First-principles data

WZrS4 (Cmm2) | optB88-vdW | formation energy: -1.27 eV atom⁻¹
CsGdO2 (P63/mmc) | PBEsol | formation energy: -2.71 eV atom⁻¹
wurtzite HgSe (P63mc) | optB88-vdW | formation energy: -0.14 eV atom⁻¹ [lab value: HgSe (sphalerite, F-43m): formation enthalpy -58.6 kJ/mol]
PdAuIn (Imma) | PBEsol | formation energy: -0.29 eV atom⁻¹
V2MoO6 (P-31m) | MS-PBEl (remark: doubtful: it includes the strain energy of another functional's geometry) | formation energy: -2.15 eV atom⁻¹
Bi4SeS (P-3m1) | PET-MAD-S 1.6 (machine-learned potential) (remark: doubtful: it includes the strain energy of another functional's geometry) | formation energy: -0.20 eV atom⁻¹
Ni6CuCo (P4/mmm) | PBEsol | formation energy: 0.01 eV atom⁻¹
ZnIrF6 (R-3) | SevenNet-l3i5 (machine-learned potential) | formation energy: -1.81 eV atom⁻¹
CsGeBiI6 (P312) | r2SCAN | formation energy: -0.88 eV atom⁻¹
InGa6N7 (R3) | MACE-MPA-0+D3(BJ) (machine-learned potential) | formation energy: -0.53 eV atom⁻¹
LuAgSSe (C2/m) | PET-OMat-S+D3(BJ) (machine-learned potential) | formation energy: -1.29 eV atom⁻¹
CoNi4 (I4/mmm) | HSE06 (remark: doubtful: it includes the strain energy of another functional's geometry) | formation energy: -0.04 eV atom⁻¹